Computed values

formula, space group, system, method, remark, hole mass (harmonic mean over directions) [m_e]
GaAlPSb, No. 119, -, optB88-vdW, -, 0.143
SnGe3S2Se2, Imm2, -, PBE, -, 0.139
Y2ScAlO6, No. 123, -, PBE, -, 0.820
YTe2I2, -, freestanding sheet, r²SCAN, -, 3.209
sodium aluminum hexafluoride (Na3AlF6), No. 225, -, SCAN, doubtful, 3.280
In4AlP5, No. 160, -, PBE, -, 0.161
ScGaN2, No. 156, -, PBEsol, doubtful, 0.715
SnO2, Fd-3m, -, r²SCAN, doubtful, 3.180
InGaO3, No. 8, -, PBEsol, doubtful, 3.617
ZrBr4, P2/c, "+3% biaxial strain in the (001) plane, other dimensions held", r²SCAN+D3(BJ), doubtful, 1.859
SrLaInO4, No. 107, -, PBEsol, -, 0.744
PbFBr, No. 129, on the lattice of PbFCl, SCAN, -, 0.965